Calculated properties

We ran DFT (PBE) on an isolated sheet of ordered InSe$_{0.75}$S$_{0.25}$ (ε$_{biax}$ = +0.8% in plane) and found that its strain energy E$_{s}$ is 0.839 meV per atom and its mean in-plane stress (σ$_{xx}$ + σ$_{yy}$)/2 (negative in compression) is 0.501 N/m. When K6TaNbO16 in C2 (-1% biaxial strain in the (001) plane) is calculated with MACE-MPA-0+D3(BJ) (machine-learned potential), the strain energy E$_{s}$ is 0.614 meV per atom and the direction-averaged in-plane stress σ$_{ip}$ (positive for tension) is -0.639 GPa. We ran SevenNet-0 (machine-learned potential) on CdSnS3 in R32 (+1.5% shear strain between [0001] and [11-20]) and found that its strain energy E$_{s}$ is 0.199 meV per atom and its stress in shear is 0.186 GPa. We ran MACE-MPA-0 (machine-learned potential) on LiPrTl$_{2}$ in R$\bar{3}$m (-2.4% biaxial strain parallel to (10$\bar{1}$0)) and found that its strain energy E$_{s}$ is 4.646 meV per atom and its direction-averaged in-plane stress σ$_{ip}$ (positive for tension) is -1.058 GPa. We ran DFT (PBEsol) on NaCl-type LaAs (under uniaxial strain of +1% in the [111] direction) and found that its strain energy E$_{s}$ is 0.663 meV per atom and its σ$_{uniaxial}$ (tensile > 0) is 0.771 GPa. When ordered Sn$_{0.5}$Ge$_{0.5}$O$_{2}$ in P$\bar{4}$2$_{1}$m ([001], [110] shear strain component = +3%) is calculated with SevenNet-l3i5 (machine-learned potential), the strain energy E$_{s}$ is 3.145 meV per atom and the stress in shear is 3.010 GPa. We ran DFT (PBE) on Al$_{3}$NPAs in P3m1 (+1% biaxial strain parallel to (0001)) and found that its strain energy E$_{s}$ is 1.913 meV per atom and its direction-averaged in-plane stress σ$_{ip}$ (positive for tension) is 1.750 GPa. When Mo2S3Se in P21/m (-1.2% biaxial strain in the (001) plane) is calculated with PET-OMat-S+D3(BJ) (machine-learned potential), the strain energy E$_{s}$ is 3.968 meV per atom and the direction-averaged in-plane stress σ$_{ip}$ (positive for tension) is -2.998 GPa.